At the r²SCAN+rVV10 level, melt-quenched amorphous Si₀.₄₅₇C₀.₅₄₃:H (30 at.% H, mass density 2.002 g cm⁻³) (remark: a learned potential made the glass; this method failed its lab check; its conductivities tend to be low) shows a thermal conductivity at 600 K from Allen-Feldman theory of 0.870 W/(m K).
At the r²SCAN+rVV10 level, amorphous Zn0.75Sn0.16Ge0.09O1.25 (remark: a learned potential made the glass; this method failed its lab check; its conductivities tend to be low) shows a thermal conductivity at 100 K from Allen-Feldman theory of 0.463 W/(m K), a thermal conductivity at 150 K from Allen-Feldman theory of 0.591 W/(m K), a thermal conductivity at 200 K from Allen-Feldman theory of 0.675 W/(m K), a thermal conductivity at 250 K from Allen-Feldman theory of 0.732 W/(m K), a thermal conductivity at 400 K from Allen-Feldman theory of 0.816 W/(m K) and a thermal conductivity at 500 K from Allen-Feldman theory of 0.841 W/(m K).
At the r²SCAN+rVV10 level, melt-quenched amorphous In₂₃.₂Al₁₃Si₃.₁O₆₀.₆ (remark: a learned potential made the glass; this method failed its lab check; its conductivities tend to be low) shows a thermal conductivity at 100 K from Allen-Feldman theory of 0.394 W/(m K), a thermal conductivity at 150 K from Allen-Feldman theory of 0.537 W/(m K), a thermal conductivity at 200 K from Allen-Feldman theory of 0.640 W/(m K), a thermal conductivity at 250 K from Allen-Feldman theory of 0.713 W/(m K), a thermal conductivity at 400 K from Allen-Feldman theory of 0.829 W/(m K) and a thermal conductivity at 500 K from Allen-Feldman theory of 0.866 W/(m K).
According to r²SCAN+rVV10, melt-quenched amorphous gallium-germanium-selenium (5 at.% Ga, 25 at.% Ge and 70 at.% Se) (remark: a learned potential made the glass; this method failed its lab check; its conductivities tend to be low) has a thermal conductivity at 100 K from Allen-Feldman theory of 0.132 W/(m K), a thermal conductivity at 150 K from Allen-Feldman theory of 0.142 W/(m K), a thermal conductivity at 200 K from Allen-Feldman theory of 0.146 W/(m K), a thermal conductivity at 250 K from Allen-Feldman theory of 0.149 W/(m K), a thermal conductivity at 400 K from Allen-Feldman theory of 0.152 W/(m K) and a thermal conductivity at 500 K from Allen-Feldman theory of 0.152 W/(m K).
According to r²SCAN+rVV10, melt-quenched amorphous Ta₁₈.₂Ti₁₂.₁O₆₉.₇ (remark: a learned potential made the glass; this method failed its lab check; its conductivities tend to be low) has a thermal conductivity at 100 K from Allen-Feldman theory of 0.397 W/(m K), a thermal conductivity at 150 K from Allen-Feldman theory of 0.558 W/(m K), a thermal conductivity at 200 K from Allen-Feldman theory of 0.676 W/(m K), a thermal conductivity at 250 K from Allen-Feldman theory of 0.764 W/(m K), a thermal conductivity at 400 K from Allen-Feldman theory of 0.913 W/(m K) and a thermal conductivity at 500 K from Allen-Feldman theory of 0.962 W/(m K).
At the r²SCAN+rVV10 level, amorphous Si81K13Ti6 oxide (remark: a learned potential made the glass; the cells have voids; this method failed its lab check; its conductivities tend to be low) shows a thermal conductivity at 100 K from Allen-Feldman theory of 0.423 W/(m K), a thermal conductivity at 150 K from Allen-Feldman theory of 0.579 W/(m K), a thermal conductivity at 200 K from Allen-Feldman theory of 0.686 W/(m K), a thermal conductivity at 250 K from Allen-Feldman theory of 0.764 W/(m K), a thermal conductivity at 400 K from Allen-Feldman theory of 0.903 W/(m K) and a thermal conductivity at 500 K from Allen-Feldman theory of 0.955 W/(m K).
At the r²SCAN+rVV10 level, melt-quenched amorphous In₂₈.₁Si₉.₉O₆₂ (remark: a learned potential made the glass; this method failed its lab check; its conductivities tend to be low) shows a thermal conductivity at 600 K from Allen-Feldman theory of 0.767 W/(m K).
At the r²SCAN+rVV10 level, amorphous Si65Na22Ba13 oxide (remark: a learned potential made the glass; this method failed its lab check; its conductivities tend to be low) shows a thermal conductivity at 100 K from Allen-Feldman theory of 0.354 W/(m K), a thermal conductivity at 150 K from Allen-Feldman theory of 0.466 W/(m K), a thermal conductivity at 200 K from Allen-Feldman theory of 0.542 W/(m K), a thermal conductivity at 250 K from Allen-Feldman theory of 0.598 W/(m K), a thermal conductivity at 400 K from Allen-Feldman theory of 0.700 W/(m K) and a thermal conductivity at 500 K from Allen-Feldman theory of 0.738 W/(m K).
According to r²SCAN+rVV10, melt-quenched amorphous germanium-silicon-tellurium (38 at.% Ge, 27 at.% Si and 35 at.% Te) (remark: a learned potential made the glass; this method failed its lab check; its conductivities tend to be low) has a thermal conductivity at 600 K from Allen-Feldman theory of 0.178 W/(m K).
At the r²SCAN+rVV10 level, melt-quenched amorphous indium-arsenic-selenium-sulfur (17 at.% In, 21 at.% As, 56 at.% Se and 6 at.% S) (remark: a learned potential made the glass; this method failed its lab check; its conductivities tend to be low) shows a thermal conductivity at 100 K from Allen-Feldman theory of 0.148 W/(m K), a thermal conductivity at 150 K from Allen-Feldman theory of 0.158 W/(m K), a thermal conductivity at 200 K from Allen-Feldman theory of 0.162 W/(m K), a thermal conductivity at 250 K from Allen-Feldman theory of 0.164 W/(m K), a thermal conductivity at 400 K from Allen-Feldman theory of 0.167 W/(m K) and a thermal conductivity at 500 K from Allen-Feldman theory of 0.167 W/(m K).
According to r²SCAN+rVV10, melt-quenched amorphous IGTO (Sn:In:Ga = 52:26:22) (remark: a learned potential made the glass; this method failed its lab check; its conductivities tend to be low) has a thermal conductivity at 600 K from Allen-Feldman theory of 0.922 W/(m K).
At the r²SCAN+rVV10 level, melt-quenched amorphous Ti₂₉.₄La₄.₈O₆₅.₉ (remark: a learned potential made the glass; this method failed its lab check; its conductivities tend to be low) shows a thermal conductivity at 100 K from Allen-Feldman theory of 0.483 W/(m K), a thermal conductivity at 150 K from Allen-Feldman theory of 0.710 W/(m K), a thermal conductivity at 200 K from Allen-Feldman theory of 0.876 W/(m K), a thermal conductivity at 250 K from Allen-Feldman theory of 0.994 W/(m K), a thermal conductivity at 400 K from Allen-Feldman theory of 1.19 W/(m K) and a thermal conductivity at 500 K from Allen-Feldman theory of 1.25 W/(m K).
At the r²SCAN+rVV10 level, melt-quenched amorphous Hf₁₆.₂W₈.₅Ge₃.₇Ti₂.₁O₆₉.₅ (remark: a learned potential made the glass; the cells have voids; this method failed its lab check; its conductivities tend to be low) shows a thermal conductivity at 100 K from Allen-Feldman theory of 0.314 W/(m K), a thermal conductivity at 150 K from Allen-Feldman theory of 0.420 W/(m K), a thermal conductivity at 200 K from Allen-Feldman theory of 0.498 W/(m K), a thermal conductivity at 250 K from Allen-Feldman theory of 0.557 W/(m K), a thermal conductivity at 400 K from Allen-Feldman theory of 0.660 W/(m K) and a thermal conductivity at 500 K from Allen-Feldman theory of 0.695 W/(m K).
According to r²SCAN+rVV10, amorphous As15Se51Te34 (remark: a learned potential made the glass; this method failed its lab check; its conductivities tend to be low) has a thermal conductivity at 100 K from Allen-Feldman theory of 0.130 W/(m K), a thermal conductivity at 150 K from Allen-Feldman theory of 0.135 W/(m K), a thermal conductivity at 200 K from Allen-Feldman theory of 0.137 W/(m K), a thermal conductivity at 250 K from Allen-Feldman theory of 0.138 W/(m K), a thermal conductivity at 400 K from Allen-Feldman theory of 0.140 W/(m K) and a thermal conductivity at 500 K from Allen-Feldman theory of 0.140 W/(m K).
At the r²SCAN+rVV10 level, melt-quenched amorphous Zn₁₉.₆In₁₁.₁Zr₆.₄Ga₅.₅O₅₇.₄ (remark: a learned potential made the glass; this method failed its lab check; its conductivities tend to be low) shows a thermal conductivity at 600 K from Allen-Feldman theory of 0.933 W/(m K).
At the r²SCAN+rVV10 level, melt-quenched amorphous Si₀.₇₅N₀.₂₅:H (40 at.% H, mass density 2.065 g cm⁻³) (remark: a learned potential made the glass; this method failed its lab check; its conductivities tend to be low) shows a thermal conductivity at 100 K from Allen-Feldman theory of 0.317 W/(m K), a thermal conductivity at 150 K from Allen-Feldman theory of 0.422 W/(m K), a thermal conductivity at 200 K from Allen-Feldman theory of 0.492 W/(m K), a thermal conductivity at 250 K from Allen-Feldman theory of 0.543 W/(m K), a thermal conductivity at 400 K from Allen-Feldman theory of 0.630 W/(m K) and a thermal conductivity at 500 K from Allen-Feldman theory of 0.659 W/(m K).
At the r²SCAN+rVV10 level, melt-quenched amorphous Zn₂₇.₃Al₁₈.₂O₅₄.₅ (remark: a learned potential made the glass; this method failed its lab check; its conductivities tend to be low) shows a thermal conductivity at 100 K from Allen-Feldman theory of 0.442 W/(m K), a thermal conductivity at 150 K from Allen-Feldman theory of 0.597 W/(m K), a thermal conductivity at 200 K from Allen-Feldman theory of 0.706 W/(m K), a thermal conductivity at 250 K from Allen-Feldman theory of 0.782 W/(m K), a thermal conductivity at 400 K from Allen-Feldman theory of 0.906 W/(m K) and a thermal conductivity at 500 K from Allen-Feldman theory of 0.946 W/(m K).
At the r²SCAN+rVV10 level, melt-quenched amorphous Si₀.₄₄₁N₀.₅₅₉:H (32 at.% H, mass density 2.522 g cm⁻³) (remark: a learned potential made the glass; this method failed its lab check; its conductivities tend to be low) shows a thermal conductivity at 600 K from Allen-Feldman theory of 1.28 W/(m K).
At the r²SCAN+rVV10 level, amorphous Zr82Sc18 oxide (remark: a learned potential made the glass; this method failed its lab check; its conductivities tend to be low) shows a thermal conductivity at 100 K from Allen-Feldman theory of 0.515 W/(m K), a thermal conductivity at 150 K from Allen-Feldman theory of 0.747 W/(m K), a thermal conductivity at 200 K from Allen-Feldman theory of 0.910 W/(m K), a thermal conductivity at 250 K from Allen-Feldman theory of 1.02 W/(m K), a thermal conductivity at 400 K from Allen-Feldman theory of 1.19 W/(m K) and a thermal conductivity at 500 K from Allen-Feldman theory of 1.24 W/(m K).
According to r²SCAN+rVV10, melt-quenched amorphous B₀.₅₅₄N₀.₄₄₆:H (8 at.% H, mass density 2.849 g cm⁻³) (remark: a learned potential made the glass; this method failed its lab check; its conductivities tend to be low) has a thermal conductivity at 600 K from Allen-Feldman theory of 2.99 W/(m K).
According to r²SCAN+rVV10, melt-quenched amorphous germanium-tellurium (43 at.% Ge and 57 at.% Te) (remark: a learned potential made the glass; this method failed its lab check; its conductivities tend to be low) has a thermal conductivity at 600 K from Allen-Feldman theory of 0.154 W/(m K).
According to r²SCAN+rVV10, melt-quenched amorphous germanium-antimony-tellurium-selenium (14 at.% Ge, 18 at.% Sb, 51 at.% Te and 17 at.% Se) (remark: a learned potential made the glass; this method failed its lab check; its conductivities tend to be low) has a thermal conductivity at 600 K from Allen-Feldman theory of 0.136 W/(m K).
At the r²SCAN+rVV10 level, amorphous Sn65In20W15 oxide (remark: a learned potential made the glass; this method failed its lab check; its conductivities tend to be low) shows a thermal conductivity at 100 K from Allen-Feldman theory of 0.399 W/(m K), a thermal conductivity at 150 K from Allen-Feldman theory of 0.523 W/(m K), a thermal conductivity at 200 K from Allen-Feldman theory of 0.608 W/(m K), a thermal conductivity at 250 K from Allen-Feldman theory of 0.668 W/(m K), a thermal conductivity at 400 K from Allen-Feldman theory of 0.765 W/(m K) and a thermal conductivity at 500 K from Allen-Feldman theory of 0.795 W/(m K).
According to r²SCAN+rVV10, melt-quenched amorphous Si₂₀.₁B₉P₃.₆Li₃.₂O₆₄.₂ (remark: a learned potential made the glass; the cells have voids; this method failed its lab check; its conductivities tend to be low) has a thermal conductivity at 600 K from Allen-Feldman theory of 0.986 W/(m K).